When Cs2KSb [P63/mmc] is calculated with r2SCAN+rVV10, the K quadrupolar coupling constant C_Q (absolute value) is 5.69 MHz, the highest K NQR frequency is 2.85 MHz, the electric field gradient (EFG) V_zz at antimony nuclei is 0.65 ×10²¹ V/m², the quadrupole asymmetry parameter for antimony is 0.00, the Sb quadrupolar coupling constant C_Q (absolute value) is 8.49 MHz and the highest Sb NQR frequency is 2.55 MHz.